{"formula": "a-SiO2 with 4.1 surface OH sites per nm²", "case": "band of the wag of CH2 bonded to two C (one mode per cell) at the reacting site before the step O-H* + O-Si(nPr)Cl2* → (O)2Si(nPr)Cl* + HCl (earlier: Si(nPr)Cl3 binds at O-H and loses Cl as HCl), cell area 1.5 nm²", "xc": "r²SCAN+rVV10", "remark": "one small patch, and a learned potential made the glass", "share of the named motion in the band [%]": 69}